Relaxed structures from a DFT study of Mn on Ga's site in GaAl3P4 (P-43m)

They can include metastable forms and reference structures, such as a clean host or a free molecule. Learned potentials proposed many of the starting structures, and made any amorphous part.

A periodic cell (Al18Ga5MnP24, charge +4), relaxed in r2SCAN:
48
Lattice="-5.4726 -5.4726 5.4726 -5.4726 5.4726 5.4726 -5.4726 0 -10.9453" pbc="T T T"
P -6.71 -1.231 -9.693
P -9.565 -1.384 -6.846
P -6.851 1.382 -6.825
Mn -10.944 -5.453 -5.47
Al -8.165 -2.723 -5.516
Ga -5.482 -0.005 -5.446
Al -8.19 2.721 -5.409
P -9.683 -4.181 -4.215
P -6.842 -1.383 -4.094
P -9.58 1.354 -4.113
P -4.107 1.373 -4.094
Al -2.771 -0.029 -2.758
Al -10.994 -2.726 -2.718
Al -8.195 -0.014 -2.726
Al -10.866 2.71 -2.71
Al -5.48 2.724 -2.741
P -6.834 -4.095 -1.386
P -9.552 -1.396 -1.389
P -12.295 1.376 -1.381
P -6.844 1.371 -1.366
P -9.582 4.145 -1.371
P -4.106 -1.347 -1.348
Al -8.21 -2.769 -0.003
Ga -10.9 -0.015 -0.022
Ga -5.513 -0.02 0.011
Al -8.202 2.729 -0.003
P -12.298 -1.342 1.346
P -6.863 -1.398 1.382
P -9.567 1.375 1.356
P -4.128 1.376 1.378
P -6.831 4.151 1.358
Al -5.423 -2.727 2.712
Al -13.643 -0.028 2.746
Al -8.222 -0.014 2.717
Al -10.939 2.725 2.726
Al -5.547 2.717 2.702
Al -2.767 0.061 2.768
P -9.572 -1.383 4.084
P -6.834 1.354 4.106
P -6.736 -4.189 4.225
Ga -10.928 -0.001 5.433
Al -8.222 2.712 5.408
Al -8.256 -2.722 5.51
Ga -5.468 -0.008 5.465
P -6.852 -1.376 6.841
P -9.57 1.379 6.825
Al -8.173 0.063 8.166
P -9.712 -1.228 9.694

A periodic cell (Al18Ga5MnP24, charge +4, atomic moments summing to 3.3 μB), relaxed in r2SCAN with forces of up to 0.24 eV/Å left:
48
Lattice="-5.4726 -5.4726 5.4726 -5.4726 5.4726 5.4726 -5.4726 0 -10.9453" pbc="T T T"
P -6.853 1.395 -6.821
Mn -10.947 -5.464 -5.469
Al -8.194 -2.724 -5.533
Ga -5.475 0 -5.464
Al -8.212 2.743 -5.425
P -9.626 -4.157 -4.168
P -12.317 -1.351 -4.098
P -6.86 -1.381 -4.1
P -9.575 1.365 -4.104
P -4.102 1.366 -4.087
Al -10.984 -2.736 -2.741
Al -8.203 -0.004 -2.749
Al -2.742 -0.038 -2.735
Al -10.892 2.744 -2.748
Al -5.467 2.726 -2.739
P -9.568 -1.398 -1.383
P -4.135 -1.361 -1.365
P -12.297 1.391 -1.39
P -6.855 1.366 -1.352
P -9.588 4.122 -1.359
P -15.102 -1.294 -1.312
Al -8.188 -2.76 -0.006
Ga -10.92 -0.011 -0.03
Ga -5.483 -0.002 0.014
Al -8.212 2.743 -0.008
P -1.328 -1.303 1.31
P -12.289 -1.36 1.369
P -6.849 -1.394 1.385
P -9.578 1.359 1.368
P -4.125 1.399 1.387
P -6.849 4.122 1.354
Al -5.417 -2.731 2.727
Al -13.67 -0.041 2.731
Al -8.201 -0.012 2.724
Al -2.745 0.049 2.745
Al -10.945 2.73 2.715
Al -5.528 2.748 2.741
P -9.556 -1.392 4.11
P -4.091 -1.348 4.091
P -12.32 1.358 4.088
P -6.849 1.362 4.099
P -6.779 -4.158 4.159
Ga -10.925 -0.012 5.443
Al -8.209 2.739 5.414
Al -8.207 -2.734 5.521
Ga -5.47 0.004 5.465
P -9.565 1.385 6.825
Al -8.194 0.041 8.19

A periodic cell (Al18Ga5MnP24, atomic moments summing to 3.7 μB), relaxed in r2SCAN with forces of up to 0.12 eV/Å left:
48
Lattice="-5.4726 -5.4726 5.4726 -5.4726 5.4726 5.4726 -5.4726 0 -10.9453" pbc="T T T"
P -6.868 1.378 -6.836
Al -8.21 -2.77 -5.479
Ga -5.494 -0.004 -5.486
Al -8.211 2.777 -5.47
P -9.541 -4.157 -4.068
P -12.289 -1.395 -4.125
P -6.855 -1.381 -4.111
P -9.58 1.392 -4.113
P -4.125 1.373 -4.131
Al -13.629 0.004 -2.78
Al -8.211 0.009 -2.753
Al -2.776 -0.006 -2.783
Al -10.941 -2.768 -2.739
Al -5.478 -2.739 -2.739
Al -10.938 2.777 -2.746
P -9.568 -1.374 -1.389
P -4.116 -1.363 -1.384
P -12.291 1.374 -1.389
P -6.843 1.367 -1.375
P -9.567 4.109 -1.36
P -6.82 -4.098 -1.347
Al -8.209 -2.732 -0.003
Ga -10.929 -0.001 -0.009
Ga -5.482 -0.004 0.002
Al -8.207 2.731 -0.002
P -12.298 -1.36 1.377
P -6.845 -1.376 1.382
P -1.404 -1.302 1.397
P -9.57 1.369 1.371
P -4.125 1.374 1.381
P -6.846 4.112 1.352
Al -5.473 -2.77 2.736
Al -10.939 -2.738 2.733
Al -8.202 0.007 2.745
Al -5.476 2.777 2.737
Al -13.639 -0.005 2.776
Al -2.787 0.007 2.774
P -6.88 -4.159 4.066
P -9.56 -1.381 4.104
P -4.125 -1.396 4.12
P -6.834 1.393 4.104
Mn -5.471 -5.465 5.47
Al -8.207 -2.768 5.473
Ga -10.919 -0.001 5.475
Ga -5.472 0.005 5.469
Al -8.202 2.776 5.462
P -9.547 1.378 6.832
P -9.54 -1.306 9.541

A periodic cell (Al18Ga5MnP24, charge -2, atomic moments summing to 4.1 μB), relaxed in r2SCAN:
48
Lattice="-5.4726 -5.4726 5.4726 -5.4726 5.4726 5.4726 -5.4726 0 -10.9453" pbc="T T T"
P -6.841 1.362 -6.86
Al -8.199 -2.733 -5.451
Ga -5.471 0.013 -5.493
Al -8.205 2.74 -5.494
P -9.542 -4.074 -4.077
P -6.827 -1.35 -4.099
P -9.578 1.371 -4.11
P -12.333 4.067 -4.078
Al -10.921 -2.731 -2.737
Al -13.682 -0.041 -2.732
Al -8.21 0.02 -2.746
Al -2.732 0.027 -2.736
Al -10.955 2.737 -2.732
Al -5.475 2.733 -2.745
P -6.833 -4.092 -1.357
P -9.565 -1.352 -1.367
P -4.094 -1.37 -1.378
P -12.318 1.358 -1.364
P -6.84 1.378 -1.371
P -9.564 4.106 -1.374
Al -8.206 -2.732 -0.002
Ga -10.951 0.003 0.003
Ga -5.459 0.008 -0.01
Mn -0.003 0.003 -0.002
Al -8.209 2.73 -0.003
P -9.585 -4.093 1.352
P -12.318 -1.37 1.373
P -6.843 -1.35 1.357
P -9.579 1.378 1.368
P -4.091 1.361 1.363
P -6.854 4.105 1.368
Al -5.491 -2.732 2.727
Al -13.682 0.027 2.729
Al -8.202 0.019 2.735
Al -2.735 -0.045 2.728
Al -10.941 2.735 2.739
Al -5.46 2.739 2.726
P -6.871 -4.072 4.066
P -4.108 -1.383 4.109
P -9.587 -1.349 4.088
P -6.838 1.37 4.105
P -4.084 4.068 4.077
Al -8.216 -2.73 5.441
Ga -10.948 0.007 5.483
Ga -5.474 -0.023 5.471
Al -8.207 2.74 5.488
P -6.842 -1.383 6.834
P -9.575 1.359 6.846

A periodic cell (Al18Ga5MnP24, charge -1, atomic moments summing to 4.3 μB), relaxed in r2SCAN:
48
Lattice="-5.4726 -5.4726 5.4726 -5.4726 5.4726 5.4726 -5.4726 0 -10.9453" pbc="T T T"
P -6.832 1.359 -6.853
Al -8.208 -2.733 -5.458
Ga -5.464 -0.001 -5.49
Al -8.208 2.732 -5.501
P -9.542 -4.067 -4.073
P -6.829 -1.355 -4.105
P -9.574 1.372 -4.107
Al -10.928 -2.733 -2.741
Al -5.47 -2.729 -2.735
Al -8.209 0.007 -2.743
Al -2.735 0.025 -2.741
Al -10.967 2.729 -2.737
P -6.833 -4.096 -1.359
P -9.574 -1.354 -1.363
P -4.092 -1.372 -1.376
P -12.319 1.358 -1.358
P -6.841 1.375 -1.374
P -9.569 4.098 -1.382
Al -8.207 -2.725 -0.003
Ga -10.951 -0.001 0.008
Ga -5.462 0.001 -0.016
Al -8.208 2.743 -0.003
P -9.583 -4.095 1.353
P -12.323 -1.371 1.37
P -6.839 -1.351 1.356
P -9.575 1.375 1.369
P -4.096 1.36 1.352
P -6.845 4.099 1.375
Al -10.947 -2.729 2.729
Al -5.487 -2.732 2.734
Al -13.681 0.025 2.735
Al -8.205 0.007 2.736
Al -2.733 -0.022 2.728
Al -5.448 2.73 2.732
P -6.871 -4.068 4.066
P -9.585 -1.357 4.097
P -4.105 -1.37 4.105
P -6.841 1.373 4.101
P -4.078 4.072 4.074
Mn -5.472 -5.464 5.471
Al -8.205 -2.733 5.45
Ga -10.949 -0.002 5.482
Ga -5.471 -0.006 5.469
Al -8.208 2.732 5.495
P -6.836 -1.37 6.834
P -9.584 1.36 6.847
P -6.865 4.071 6.867
Al -8.21 -0.022 8.21

A periodic cell (Al18Ga5MnP24, charge +1, atomic moments summing to 3 μB), relaxed in r2SCAN with forces of up to 0.23 eV/Å left:
48
Lattice="-5.4726 -5.4726 5.4726 -5.4726 5.4726 5.4726 -5.4726 0 -10.9453" pbc="T T T"
P -6.834 1.362 -6.849
Al -8.172 -2.729 -5.521
Ga -5.464 -0.012 -5.475
Al -8.163 2.74 -5.462
P -9.563 -4.156 -4.176
P -6.845 -1.376 -4.113
P -9.561 1.385 -4.125
Al -10.958 -2.762 -2.766
Al -13.629 0.027 -2.77
Al -8.204 0.004 -2.75
Al -10.903 2.78 -2.777
Al -2.774 -0.029 -2.731
Al -5.465 2.729 -2.729
P -6.844 -4.102 -1.379
P -9.559 -1.393 -1.404
P -4.143 -1.369 -1.363
P -12.277 1.397 -1.413
P -6.847 1.366 -1.366
P -9.557 4.117 -1.38
P -14.992 -1.304 -1.347
Al -8.208 -2.746 -0.003
Ga -10.914 0.006 -0.034
Ga -5.498 0.003 0.026
Al -8.205 2.737 -0.003
P -1.418 -1.297 1.345
P -9.574 -4.103 1.372
P -12.27 -1.366 1.354
P -6.855 -1.393 1.397
P -9.565 1.368 1.361
P -4.141 1.396 1.405
P -6.855 4.12 1.375
Al -13.641 -0.032 2.724
Al -8.21 0.005 2.744
Al -10.951 2.727 2.722
Al -5.459 -2.762 2.76
Al -2.785 0.03 2.763
Al -5.509 2.78 2.77
P -9.572 -1.371 4.106
P -4.114 -1.374 4.11
P -6.852 1.386 4.12
P -6.863 -4.15 4.175
Al -8.248 -2.724 5.513
Ga -10.95 -0.009 5.467
Ga -5.47 0.013 5.469
Al -8.246 2.744 5.456
Mn -5.473 5.433 5.463
P -6.828 -1.373 6.828
P -9.579 1.364 6.847

A periodic cell (Al36Ga11MnP48, charge +2, atomic moments summing to 2.4 μB), relaxed in r2SCAN:
96
Lattice="5.4726 10.9453 5.4726 5.4726 5.4726 -10.9453 -5.4726 10.9453 -5.4726" pbc="T T T"
Al 0.031 13.682 -13.677
P 1.367 15.055 -12.305
Al 2.733 8.224 -10.895
Ga 0.009 10.962 -10.94
Al 2.744 13.688 -10.937
Ga 0.004 16.429 -10.937
Al 2.734 19.149 -10.945
Mn 5.482 27.339 -10.934
P 4.106 9.602 -9.572
P 1.37 12.326 -9.574
P -1.365 15.06 -9.577
P 4.104 15.058 -9.574
P 1.369 17.792 -9.57
P 4.11 20.516 -9.579
Al 2.718 5.516 -8.192
Al -0.01 8.231 -8.193
Al 5.435 8.224 -8.201
Al -2.72 10.988 -8.227
Al 2.729 10.962 -8.199
Al 0.01 13.702 -8.21
Al 5.463 13.686 -8.213
Al 2.738 16.425 -8.206
Al 5.475 19.153 -8.201
Al 2.745 21.888 -8.217
P 4.104 23.267 -6.852
P 4.098 6.851 -6.829
P 1.369 9.587 -6.837
P 6.844 9.569 -6.849
P -1.357 12.323 -6.847
P 4.101 12.325 -6.839
P 1.373 15.062 -6.836
P 6.83 15.059 -6.84
P 4.096 17.799 -6.836
P 1.369 20.534 -6.846
P 6.857 20.511 -6.835
Al 2.753 2.758 -5.482
Ga 0.006 5.489 -5.464
Al 2.735 8.229 -5.462
Ga 5.467 10.95 -5.482
Ga 0.008 10.957 -5.469
Al -2.729 13.696 -5.51
Al 2.734 13.692 -5.468
Al 8.193 13.676 -5.507
Ga -0.01 16.423 -5.478
Ga 5.458 16.429 -5.472
Al 2.724 19.165 -5.474
Al -2.731 8.21 -5.442
P 1.371 6.853 -4.101
P -1.359 9.583 -4.106
P 4.109 9.59 -4.1
P -4.14 12.298 -4.14
P 1.374 12.32 -4.103
P 6.85 12.319 -4.105
P -1.377 15.041 -4.102
P 4.1 15.062 -4.103
P 9.581 15.083 -4.121
P 1.367 17.791 -4.095
P 6.823 17.797 -4.095
P 4.096 20.528 -4.105
Al -0.035 19.149 -2.751
Al 0.05 2.751 -2.74
Al -2.723 5.473 -2.723
Al 2.747 5.489 -2.743
Al 0.008 8.216 -2.728
Al 5.477 8.219 -2.739
Al -2.728 10.922 -2.729
Al 2.738 10.953 -2.735
Al 0 13.676 -2.738
Al 5.471 13.692 -2.747
Al 2.727 16.416 -2.727
P 1.373 4.129 -1.366
P -1.368 6.855 -1.368
P 4.106 6.853 -1.371
P 1.371 9.585 -1.368
P -1.374 12.318 -1.374
P 4.109 12.326 -1.377
P 1.366 15.042 -1.362
P 6.84 15.055 -1.375
P -1.372 17.778 -1.371
P 4.093 17.794 -1.368
P 1.349 20.557 -1.363
Ga 0.002 5.497 0.002
Al 2.732 8.213 -0.009
Ga 0.002 10.942 0.003
Ga 5.472 10.955 -0.014
Al 2.745 13.679 0.003
Ga 0 16.41 0
P 1.371 6.857 1.371
P 4.104 9.586 1.359
P 1.379 12.323 1.38
P 6.848 12.324 1.35
P 4.111 15.038 1.385
P 1.373 17.778 1.373
Al 2.724 5.469 2.723
Al 2.732 10.922 2.733
P 4.153 12.283 4.154

A periodic cell (Al36Ga11MnP48, atomic moments summing to 3.7 μB), relaxed in r2SCAN:
96
Lattice="5.4726 10.9453 5.4726 5.4726 5.4726 -10.9453 -5.4726 10.9453 -5.4726" pbc="T T T"
P 1.397 17.74 -15.005
Al 0.002 13.701 -13.679
P 1.377 15.045 -12.3
Al 2.742 13.671 -10.939
Ga 0.003 16.417 -10.938
Al 2.74 19.156 -10.944
P 4.106 9.555 -9.583
P 1.377 12.305 -9.575
P -1.365 15.041 -9.576
P 4.104 15.046 -9.578
P 1.375 17.789 -9.573
P 4.104 20.532 -9.58
Al 2.705 5.483 -8.184
Al 5.473 8.183 -8.21
Al 2.74 10.924 -8.212
Al 0.008 13.674 -8.21
Al 5.47 13.677 -8.211
Al 2.739 16.413 -8.21
Al 0 19.151 -8.21
Al 5.473 19.159 -8.215
Al 2.737 21.895 -8.212
P 6.833 15.056 -6.851
P 4.099 17.793 -6.852
P 9.547 17.752 -6.862
P 4.099 6.841 -6.832
P 1.369 9.568 -6.839
P 6.842 9.575 -6.845
P -1.365 12.31 -6.849
P 4.099 12.31 -6.849
P 1.37 15.047 -6.844
P 1.365 20.525 -6.847
P 6.842 20.524 -6.847
P 4.099 23.269 -6.849
Ga -0.007 5.477 -5.469
Al -2.73 8.227 -5.48
Al 2.736 8.204 -5.463
Ga 0.004 10.943 -5.472
Ga 5.473 10.949 -5.474
Al -2.746 13.647 -5.471
Al 2.736 13.678 -5.474
Al 8.216 13.716 -5.474
Ga -0.002 16.415 -5.475
Ga 5.466 16.422 -5.476
Al 8.21 19.134 -5.491
Al 2.736 19.157 -5.48
Ga 5.477 21.896 -5.485
P 1.373 6.832 -4.094
P -1.356 9.572 -4.098
P 4.105 9.578 -4.102
P 1.371 12.316 -4.101
P 6.849 12.33 -4.106
P -1.376 15.041 -4.105
P 4.1 15.051 -4.108
P 9.55 15.085 -4.055
P 1.368 17.794 -4.103
P 6.835 17.793 -4.106
P 4.117 20.523 -4.126
Al 2.759 21.888 -2.769
Al 2.734 5.45 -2.732
Al 0.006 8.2 -2.732
Al -2.703 10.931 -2.704
Al 2.735 10.942 -2.735
Al 0.003 13.683 -2.733
Al 5.467 13.687 -2.737
Al -2.733 16.421 -2.735
Al 2.736 16.422 -2.737
Al 0.008 19.183 -2.739
Al 5.469 19.156 -2.74
P 1.361 4.081 -1.366
P -1.371 6.837 -1.372
P 4.098 6.837 -1.374
P 1.369 9.574 -1.369
P -1.356 12.319 -1.358
P 4.095 12.321 -1.375
P 6.826 15.049 -1.357
P 1.367 15.06 -1.369
P -1.367 17.811 -1.372
P 4.102 17.791 -1.374
P 1.414 20.543 -1.4
Ga -0.001 5.461 -0.001
Al 2.736 8.204 -0.004
Ga 0.001 10.942 0
Ga 5.469 10.95 -0.007
Al 2.732 13.687 0
Al 8.206 13.682 -0.002
Ga 0 16.435 0
Mn 0.008 21.87 -0.001
P 1.369 6.839 1.368
P 4.098 9.581 1.359
P 1.356 12.319 1.354
P 6.841 12.316 1.364
P 4.103 15.049 1.371
P 1.372 17.807 1.367
Al 2.715 10.951 2.711
Al 5.457 13.655 2.74
Al 2.732 16.417 2.731

A periodic cell (Al36Ga11MnP48, charge -1, atomic moments summing to 4.3 μB), relaxed in r2SCAN:
96
Lattice="5.4726 10.9453 5.4726 5.4726 5.4726 -10.9453 -5.4726 10.9453 -5.4726" pbc="T T T"
P 1.367 15.048 -12.324
Al 2.73 13.683 -10.953
Ga -0.002 16.416 -10.955
Al 2.737 19.154 -10.948
P 4.104 9.569 -9.579
P 1.371 12.312 -9.579
P -1.369 15.047 -9.579
P 4.107 15.041 -9.582
P 1.37 17.785 -9.576
P 4.106 20.52 -9.578
Al 5.495 8.203 -8.213
Al 2.738 10.935 -8.215
Al -0.004 13.671 -8.211
Al 5.479 13.681 -8.203
Al 2.74 16.41 -8.215
Al 5.478 19.152 -8.21
Al 2.737 21.887 -8.207
Al 5.447 24.625 -8.212
P 4.098 6.842 -6.852
P 1.368 15.044 -6.85
P 1.368 9.574 -6.842
P 6.838 9.586 -6.832
P -1.378 12.315 -6.848
P 4.098 12.312 -6.845
P 6.85 15.045 -6.841
P 4.102 17.784 -6.847
P 1.368 20.519 -6.842
P 6.837 20.527 -6.842
P 4.099 23.251 -6.832
Al 2.735 8.198 -5.477
Ga -0.009 10.943 -5.475
Ga 5.469 10.944 -5.466
Al -2.74 13.675 -5.451
Al 2.735 13.68 -5.474
Ga 0.007 16.417 -5.477
Ga 5.482 16.416 -5.474
Al 8.215 19.145 -5.496
Al 2.744 19.154 -5.472
Ga 5.472 21.887 -5.478
Al 8.21 13.679 -5.447
P 1.367 6.839 -4.102
P -1.378 9.575 -4.107
P 4.096 9.572 -4.105
P -4.076 12.342 -4.077
P 1.37 12.312 -4.104
P 6.828 12.304 -4.096
P 4.104 15.046 -4.106
P 9.542 15.014 -4.072
P -1.359 15.058 -4.109
P 1.378 17.777 -4.118
P 6.851 17.784 -4.103
P 4.119 20.52 -4.114
Al 2.73 5.462 -2.735
Al -0.007 8.21 -2.744
Al 5.472 8.207 -2.738
Al 2.731 10.937 -2.733
Al -2.742 10.965 -2.743
Al -0.002 13.681 -2.737
Al 5.474 13.682 -2.73
Al -2.731 16.416 -2.731
Al 2.739 16.414 -2.736
Al 8.209 16.388 -2.739
Al 5.476 19.145 -2.743
Al 0.026 19.151 -2.737
Al 2.735 21.861 -2.737
P 1.368 4.096 -1.37
P -1.374 6.842 -1.375
P 4.101 6.84 -1.376
P 1.365 9.569 -1.367
P -1.364 12.314 -1.365
P 4.099 12.311 -1.372
P 1.368 15.048 -1.368
P 6.833 15.047 -1.354
P -1.372 17.796 -1.373
P 4.114 17.778 -1.374
P 1.402 20.486 -1.405
Ga -0.002 5.466 -0.002
Al 2.743 8.209 0.006
Ga 0.001 10.95 0.001
Ga 5.472 10.943 0.008
Al 2.736 13.68 0.004
Al 8.202 13.672 0.003
Ga 0 16.428 -0.001
Ga 5.468 16.414 -0.001
Al 2.734 19.153 -0.027
Mn 0.004 21.873 0.003
P 1.371 6.84 1.37
P 4.105 9.573 1.376
P 1.366 12.31 1.365
P 6.843 12.311 1.377
P 4.103 15.055 1.364
P 1.371 17.796 1.37
Al 2.745 10.963 2.744
Al 5.45 13.673 2.741
Al 2.73 16.414 2.729
P 4.08 12.337 4.079

A periodic cell (Al36Ga11MnP48, charge +1, atomic moments summing to 3.1 μB), relaxed in r2SCAN:
96
Lattice="5.4726 10.9453 5.4726 5.4726 5.4726 -10.9453 -5.4726 10.9453 -5.4726" pbc="T T T"
Al 0.027 13.692 -13.679
P 1.379 15.047 -12.299
P 4.098 23.262 -12.317
Mn 5.46 5.513 -10.956
Ga -0.003 10.966 -10.948
Al 2.743 13.677 -10.933
Ga 0.004 16.417 -10.94
Al 2.732 19.151 -10.947
P 4.106 9.569 -9.585
P 1.371 12.312 -9.571
P -1.365 15.049 -9.573
P 4.105 15.054 -9.575
P 1.367 17.79 -9.574
P 4.1 20.527 -9.584
Al 2.724 5.504 -8.208
Al -0.005 8.224 -8.204
Al 5.46 8.192 -8.22
Al 2.737 10.937 -8.21
Al -2.728 10.979 -8.213
Al 0.012 13.692 -8.206
Al 5.467 13.68 -8.214
Al 2.735 16.422 -8.209
Al 8.179 16.431 -8.234
Al 5.463 19.16 -8.212
Al 2.738 21.898 -8.219
P 6.841 9.566 -6.858
P 6.828 15.062 -6.852
P 9.545 17.772 -6.855
P 4.098 23.275 -6.851
P 4.104 6.841 -6.837
P 1.373 9.574 -6.839
P -1.353 12.316 -6.841
P 4.099 12.316 -6.847
P 1.371 15.061 -6.834
P 4.091 17.801 -6.842
P 1.367 20.535 -6.848
P 6.833 20.526 -6.842
Al 2.742 2.75 -5.476
Ga 0.005 5.488 -5.469
Al 2.742 8.215 -5.467
Ga 0.013 10.945 -5.467
Ga 5.472 10.947 -5.487
Al -2.732 13.672 -5.487
Al 2.734 13.685 -5.472
Al 8.201 13.698 -5.502
Ga -0.008 16.424 -5.468
Ga 5.458 16.426 -5.477
Al 2.722 19.166 -5.473
Al 8.192 19.16 -5.475
Al -2.717 8.212 -5.446
P 1.382 6.84 -4.098
P -1.343 9.572 -4.092
P 4.111 9.585 -4.105
P -4.073 12.262 -4.088
P 1.376 12.317 -4.1
P 6.847 12.327 -4.113
P -1.375 15.042 -4.101
P 4.096 15.061 -4.106
P 9.59 15.064 -4.106
P 1.36 17.806 -4.087
P 6.826 17.795 -4.107
P 4.093 20.528 -4.105
Al -2.732 5.473 -2.731
Al 2.742 5.465 -2.731
Al 0.018 8.202 -2.724
Al 5.474 8.214 -2.737
Al -2.699 10.926 -2.707
Al 2.741 10.946 -2.734
Al 0.004 13.68 -2.735
Al 5.468 13.691 -2.748
Al 2.729 16.425 -2.729
Al -0.026 19.178 -2.726
P 1.364 4.096 -1.365
P -1.367 6.843 -1.366
P 4.104 6.844 -1.371
P 1.377 9.579 -1.363
P -1.359 12.32 -1.36
P 4.107 12.324 -1.375
P 1.367 15.054 -1.367
P 6.839 15.052 -1.376
P 4.104 17.795 -1.371
P 1.378 20.541 -1.335
Ga 0.002 5.474 0.001
Al 2.74 8.209 0.001
Ga 0.002 10.945 0.001
Ga 5.471 10.952 -0.006
Al 2.738 13.686 -0.002
Ga 0 16.423 0
P 1.37 6.845 1.368
P 4.097 9.592 1.366
P 1.356 12.329 1.355
P 6.84 12.323 1.364
P 4.108 15.048 1.371
P 1.375 17.786 1.372
Al 2.73 5.47 2.729
Al 5.472 13.681 2.734

A periodic cell (Al18Ga5MnP24, charge +2, net moment 2 μB), relaxed in HSE06:
48
Lattice="-5.4726 -5.4726 5.4726 -5.4726 5.4726 5.4726 -5.4726 0 -10.9453" pbc="T T T"
P -9.569 -1.36 -6.847
P -6.842 1.377 -6.829
Al -8.178 -2.712 -5.519
Ga -5.467 -0.004 -5.458
Al -8.195 2.731 -5.423
P -9.551 -4.091 -4.09
P -6.846 -1.375 -4.104
P -9.57 1.357 -4.104
Al -2.762 -0.043 -2.761
Al -10.986 -2.715 -2.723
Al -8.199 -0.005 -2.736
Al -10.883 2.734 -2.728
Al -5.467 2.727 -2.732
P -6.846 -4.096 -1.377
P -9.565 -1.381 -1.385
P -4.126 -1.365 -1.372
P -12.297 1.379 -1.382
P -6.84 1.369 -1.372
P -9.569 4.113 -1.356
Al -8.207 -2.742 -0.004
Ga -10.921 -0.003 -0.007
Ga -5.493 -0.002 0
Al -8.205 2.726 -0.005
P -6.843 4.116 1.348
P -9.569 -4.095 1.369
P -12.289 -1.366 1.364
P -6.847 -1.383 1.377
P -1.397 -1.385 1.387
P -9.571 1.372 1.364
P -4.119 1.381 1.378
Al -5.428 -2.716 2.714
Al -8.214 -0.006 2.726
Al -10.948 2.726 2.723
Al -5.535 2.735 2.722
Al -13.65 -0.044 2.753
Al -2.755 0.05 2.754
P -6.863 -4.092 4.083
P -9.564 -1.379 4.094
P -6.847 1.356 4.1
Ga -10.943 -0.007 5.445
Al -8.224 2.73 5.416
Mn -5.477 -5.465 5.478
Al -8.232 -2.713 5.514
Ga -5.471 0.01 5.469
P -6.846 -1.354 6.843
P -9.577 1.373 6.825
Al -8.188 0.052 8.186
P -9.559 -1.374 9.561

A periodic cell (Al18Ga5MnP24, charge +1, net moment 3 μB), relaxed in HSE06:
48
Lattice="-5.4726 -5.4726 5.4726 -5.4726 5.4726 5.4726 -5.4726 0 -10.9453" pbc="T T T"
P -6.827 1.356 -6.858
Al -8.164 -2.717 -5.519
Ga -5.455 -0.008 -5.482
Al -8.159 2.733 -5.472
P -9.511 -4.108 -4.123
P -6.838 -1.364 -4.116
P -9.565 1.391 -4.129
Al -10.957 -2.748 -2.757
Al -13.63 0.018 -2.77
Al -8.21 0.007 -2.756
Al -10.909 2.772 -2.767
Al -2.783 -0.031 -2.738
Al -5.465 2.726 -2.723
P -6.842 -4.099 -1.376
P -9.559 -1.385 -1.395
P -4.143 -1.38 -1.368
P -14.961 -1.342 -1.377
P -12.284 1.389 -1.407
P -6.85 1.359 -1.367
P -9.554 4.112 -1.382
Al -8.21 -2.746 -0.003
Ga -10.922 0.003 -0.025
Ga -5.49 0 0.018
Al -8.204 2.732 -0.002
P -9.577 -4.102 1.369
P -12.272 -1.378 1.358
P -6.856 -1.386 1.389
P -1.451 -1.34 1.377
P -9.562 1.362 1.362
P -4.134 1.39 1.399
P -6.857 4.118 1.378
Al -13.631 -0.036 2.733
Al -8.204 0.008 2.749
Al -10.952 2.724 2.715
Al -5.462 -2.75 2.752
Al -2.785 0.023 2.763
Al -5.501 2.775 2.762
P -6.912 -4.106 4.126
P -9.579 -1.361 4.107
P -4.119 -1.374 4.114
P -6.848 1.392 4.122
Al -8.255 -2.713 5.509
Ga -10.958 -0.004 5.472
Ga -5.471 0.015 5.47
Al -8.253 2.735 5.463
Mn -5.471 5.439 5.463
P -6.825 -1.373 6.823
P -9.587 1.358 6.854

A periodic cell (Al18Ga5MnP24, net moment 4 μB), relaxed in HSE06:
48
Lattice="-5.4726 -5.4726 5.4726 -5.4726 5.4726 5.4726 -5.4726 0 -10.9453" pbc="T T T"
P -6.861 1.378 -6.84
Al -8.212 -2.768 -5.47
Ga -5.49 -0.003 -5.488
Al -8.207 2.776 -5.479
P -6.855 -1.375 -4.113
P -9.577 1.397 -4.119
P -4.128 1.375 -4.13
P -9.527 -4.146 -4.045
Al -13.625 0.005 -2.783
Al -8.223 0.005 -2.754
Al -2.781 -0.009 -2.787
Al -10.939 -2.76 -2.74
Al -5.478 -2.737 -2.745
Al -10.936 2.769 -2.744
P -9.574 -1.374 -1.378
P -4.118 -1.365 -1.384
P -12.299 1.38 -1.385
P -6.85 1.364 -1.383
P -9.566 4.105 -1.362
Al -8.208 -2.735 -0.002
Ga -10.934 0.006 -0.005
Ga -5.482 0.002 -0.003
Al -8.206 2.728 -0.003
P -12.297 -1.364 1.375
P -6.84 -1.376 1.376
P -1.424 -1.321 1.422
P -9.565 1.365 1.377
P -4.12 1.377 1.374
P -6.846 4.106 1.356
Al -5.475 -2.766 2.736
Al -10.939 -2.735 2.738
Al -8.193 0.006 2.748
Al -5.474 2.769 2.735
Al -13.633 -0.008 2.779
Al -2.792 0.013 2.778
P -6.897 -4.148 4.048
P -9.561 -1.373 4.106
P -4.123 -1.398 4.122
P -12.287 1.376 4.125
P -6.835 1.396 4.111
Mn -5.471 -5.47 5.47
Al -8.206 -2.764 5.465
Ga -10.923 0 5.481
Ga -5.469 0.006 5.468
Al -8.207 2.775 5.466
P -6.817 -1.394 6.814
P -9.549 1.379 6.836
P -9.523 -1.325 9.518
